Task: estimate the HSE06 result for a tin dopant on a hafnium site next to an indium dopant on a hafnium site in baddeleyite-type HfO₂ (remark: the host may rearrange around In_Hf–Sn_Hf(+1); the host may rearrange around In_Hf(+1)).
Answer: binding energy Eb (Fermi level at the host's own trapped hole's level, positive means attraction) -0.02 eV